DFT results

crystal  space group  functional  result
Zr3FeCu2S8  R-3m  DFT (r2SCAN)  average spin moment m_s per Fe site including the moments it induces 4 Bohr magnetons
K2CrCO7P  P2_1/m  r2SCAN+U  average spin moment m_s per Cr site including the moments it induces 3 Bohr magnetons
MnCsIO6  P312  DFT (r2SCAN)  average spin moment m_s per Mn site including the moments it induces 3 Bohr magnetons
CoNa2S2  Ibam  DFT (r2SCAN)  average spin moment m_s per Co site including the moments it induces 2.71 Bohr magnetons